When ordered Zn0.5Hg0.5GeO3 [R3] is calculated with PBEsol, the elastic Debye temperature is 523.4 K.

When KTlI2 [R3m] is calculated with SG4, the elastic Debye temperature is 100.7 K.